Within ωB97X-D3(BJ), the gas-phase ligand exchange MoO2(acac)2 + Al(CH3)3 → MoO2(acac)(CH3) + Al(acac)(CH3)2 (acac: acetylacetonate) is found to have a reacting Mo-O bond length in reactant 1 of 2.00 Å, a Mayer bond index for the Mo-O bond that reacts in the first reactant of 0.95, a Hirshfeld charge of Mo in the first reactant of 0.93 e, an internuclear distance of the reacting Al–C bond in the second reactant of 1.96 Å, a Mayer bond order (MBO) of the reactive Al–C bond in the second reactant of 1.05 and a Hirshfeld charge on Al in the second reactant of 0.59 e.
the intermediate that forms when the F⁻ ion cleaves the Mo–O bond of an aqueous MoO₂(OH)-OMoO₂OH cluster representing MoO₃ (no further explicit waters, etchant at 1 mol/L, a path on which the metal first binds the new group; at this point: with the bond whole and a new group other than water on the metal) was studied in B3LYP-D4/C-PCM, where its Mo–O_LG distance (LG: leaving group) equals 1.862 Å, its length of the new Mo-F bond equals 1.904 Å and its bond angle between the newly attached and departing groups equals 128 °.